r2SCAN+rVV10 gives Cl replacing S (site 2 of 3) in TiMn2S6 (P-3m1) (1 in 24) a density of states within about 0.4 eV of the Fermi level of 0.212 states/eV per atom, a spin polarisation near the Fermi level of 47.16 %, a net spin moment of the cell of 24.95 μB and a largest spin moment on one atom of 3.395 μB. optB86b-vdW gives In substituting for Al (next to 1 N) in Ga2Al3N3P2 (R3m) (1 in 12) a density of states within about 0.4 eV of the Fermi level of 0.086 states/eV per atom. TM predicts that Au6CuSn12 (R-3) (remark: doubtful) has a density of states within about 0.4 eV of the Fermi level of 0.402 states/eV per atom. r2SCAN+rVV10 predicts that SrY2Ni4Ga2 (C2/m) has a density of states within about 0.4 eV of the Fermi level of 0.618 states/eV per atom. HSE06 hybrid DFT predicts that Ti substituting for Fe in MnFe2Si (Fm-3m) (1 in 16) has a density of states within about 0.4 eV of the Fermi level of 0.354 states/eV per atom, a spin polarisation near the Fermi level of -17.41 %, a net spin moment of the cell of 57.33 μB and a largest spin moment on one atom of 3.100 μB. mBEEF predicts that Na replacing Ta in hexagonal ditantalum nitride (P-31m) (1 in 18) has a density of states within about 0.4 eV of the Fermi level of 0.315 states/eV per atom. r2SCAN+D3(BJ)-ATM+SOC predicts that a neutral Ru vacancy (site 1 of 2) in Ru (R-3m) (36-atom cell) has a density of states within about 0.4 eV of the Fermi level of 0.861 states/eV per atom. r2SCAN-L predicts that RuO2 (ruthenium(IV) oxide) (Pa-3) has a density of states within about 0.4 eV of the Fermi level of 0.545 states/eV per atom.